hawleyite (cadmium sulphide), Cd-site Ir (Ir_{Cd}); r²SCAN with HSE06 band edges; zero-phonon line energy E_ZPL for capture of a hole by the defect with charge 0: 1.12 eV; Franck–Condon relaxation energy on hole trapping by the 0 charge state: 0.34 eV; mean energy of the phonons coupled to hole capture by a centre of charge 0: 32 meV; lower bound on the Huang–Rhys factor S for hole capture in charge state 0: 10.8; classical hole capture barrier (q = 0): 0.44 eV; emission linewidth at 300 K for hole capture by the 0 charge state: 0.33 eV
ordered Mg₀.₁₂₅Zn₀.₈₇₅Se (F4̄3m), Zn-site Hf (Hf_{Zn}), an ordered alloy, on the 4b site with 4 Se neighbours at a mean 2.47 Å; HSE06 (remark: a lower state may be missing); zero-phonon line energy E_ZPL for capture of a hole by the defect with charge +1: 1.71 eV; Franck–Condon relaxation energy on hole trapping by the +1 charge state: 0.29 eV; mean energy of the phonons coupled to hole capture by a centre of charge +1: 25 meV; lower bound on the Huang–Rhys factor S for hole capture in charge state +1: 11.5; classical hole capture barrier (q = +1): 1.77 eV; luminescence peak if a centre of charge +1 captures a hole radiatively: 1.42 eV
rutile GeO2 (P42/mnm), La on Ge's site; r²SCAN with HSE06 band edges (remark: this method missed its lab check on levels); zero-phonon energy for electron capture at a centre of charge 0: 2.59 eV; dFC (electron capture, initial charge state 0): 0.68 eV; mean phonon energy Eph for capture of an electron by the 0 charge state: 68 meV; lower-bound estimate of the Huang–Rhys parameter S for electron trapping in charge state 0: 10.0; classical NMP barrier (e⁻ capture, initial charge state 0): 1.35 eV; emission FWHM at 300 K for electron capture in charge state 0: 0.54 eV
Zn2SnO4 (P4122), Ni on Zn's site, on the 4a site with 6 O neighbours at a mean 2.13 Å; r²SCAN with HSE06 band edges (remark: this method missed its lab check on levels); zero-phonon energy for electron capture at a centre of charge +1: 1.82 eV; dFC (electron capture, initial charge state +1): 0.97 eV; mean phonon energy Eph for capture of an electron by the +1 charge state: 64 meV; lower-bound estimate of the Huang–Rhys parameter S for electron trapping in charge state +1: 15.2; classical NMP barrier (e⁻ capture, initial charge state +1): 0.19 eV; emission FWHM at 300 K for electron capture in charge state +1: 0.64 eV